Simulation summary

DFT (LDA) predicts that a 2D form of NbBiSe4 (in-plane uniaxial ε = -1.5%, ⊥ shortest lattice translation) has an E_strained − E_unstrained of 2.117 meV/atom and an in-plane uniaxial stress (+ tensile, − compressive) of -0.903 N/m.
MACE-MPA-0 (machine-learned potential) gives SRO in I4/mcm, #140 (+2.4% [110] uniaxial strain, lateral dimensions fixed) an E_strained − E_unstrained of 5.070 meV/atom and a σ (uniaxial, tension positive) of 5.223 GPa.
DFT (LDA) gives rock-salt calcium selenide in Fm-3m, #225 (uniaxially strained by +1.2% along [111]) an E_strained − E_unstrained of 0.867 meV/atom and a σ (uniaxial, tension positive) of 0.947 GPa.
MACE-MPA-0 (machine-learned potential) predicts that epsilon-Hf3N2 (uniaxially strained by +1% along [0001]) has an E_strained − E_unstrained of 1.253 meV/atom and a σ (uniaxial, tension positive) of 2.843 GPa.